{"compound": "low-density a-InGaZnO₄ model with ρ = 4.75 g·cm⁻³", "system": "Zn atom (bonded to 4 O at 1.90 to 2.10 Å), defect-free, quenched sample 2", "method": "r2SCAN with semicore states", "remark": "such values missed their lab check; a learned potential made the glass", "⁶⁷Zn quadrupole coupling C_Q (eQV_zz/h) [MHz]": 34.6}